RbCuZn3S4 (R3m, no. 160) / HSEsol / calculated least direct gap: 1.36 eV / density: 4.32 g/cm³ / energy above competing phases: 35 meV/atom
K2Co5O9 (C2/m) / r2SCAN+U / density: 4.44 g/cm³